| Compound | Symmetry | System | Functional | Remark | Surface energy [J m-2] |
|---|---|---|---|---|---|
| In2AlN2P | Imm2 | (010) surface, 5.0 Å film | LDA | doubtful: it includes the strain energy of another functional's geometry | 0.52 |
| AuSn₃Sb | P2₁/c, No. 14 | (001) surface, d_slab = 12.0 Å | HISS | doubtful: it includes the strain energy of another functional's geometry | 0.37 |
| LaSb2 | P4/nmm | (100) surface, 13.6 Å film | PET-MAD-S 1.6 (machine-learned potential) | - | 0.63 |
| TiNb₁₀ | C2/m, No. 12 | (001) surface, d_slab = 6.2 Å | r2SCAN+D3(BJ)-ATM | - | 2.81 |
| AuCu₂ | I4/mmm, No. 139 | (110) surface, d_slab = 6.5 Å | HSE06 | doubtful: it includes the strain energy of another functional's geometry | 1.06 |
| HfTa₅W₆ | Immm, No. 71 | (001) surface, d_slab = 6.8 Å | r2SCAN | - | 3.14 |
| Hf₄RuZn₃ | P4/mmm, No. 123 | (110) surface, d_slab = 9.2 Å | PET-OMAD-S (machine-learned potential) | - | 1.85 |
| BaAuSn | P6̄m2, No. 187 | (112̄0) surface, d_slab = 12.2 Å | WC | doubtful: it includes the strain energy of another functional's geometry | 0.88 |
| CoCu₂Al₄ | C2/m, No. 12 | (100) surface, d_slab = 12.5 Å | MACE-MPA-0 (machine-learned potential) | - | 1.09 |
| CdSn₃Te₄ | P4/mmm, No. 123 | (110) surface, d_slab = 6.2 Å | r2SCAN | - | 0.15 |
| CaLaPTe | R3m, No. 160 | (112̄0) surface, d_slab = 15.1 Å | PBEsol | - | 0.95 |
| Pd₈Cu₂In | C2/m, No. 12 | (100) surface, d_slab = 6.6 Å | PBEsol | - | 1.91 |